Calculated properties

Q: What does r2SCAN+rVV10 give for Ba2 La1 Se3 (P-3m1)?
A: The bulk modulus K is 51 GPa.

Q: What does r2SCAN+rVV10 give for SrNi4Bi12 (Im-3)?
A: The modulus of elasticity in shear is 24.9 GPa, the Young's modulus E is 66.8 GPa, the Poisson's ratio is 0.34, the crystallographic density Dx is 10.5 g/cm³, the bulk modulus of elasticity is 70.3 GPa and the universal elastic anisotropy (AU) is 0.74.